Computed values

compound	symmetry	case	theory	remark	result	experiment
perovskite KNiF3	Pm-3m	+1.6% biaxial strain in the (001) plane	PBEsol	doubtful	density 4.075 g/cm³; mean distance to the nearest neighbour 2.146 Å; shortest distance from K to its first shell of neighbours 2.803 Å; longest distance from K to its first shell of neighbours 2.840 Å; strain normal to the (001) plane -1.087 %	unstrained KNiF3 (perovskite, Pm-3m): density = 3.99 g/cm³
CoPt2NiSi4	Pm, no. 6	-	PBEsol	-	density 9.709 g/cm³; mean distance to the nearest neighbour 2.330 Å; lattice constant a 5.293 Å; lattice constant b 3.452 Å; lattice constant c 5.805 Å; β of the conventional cell 90.12 °	-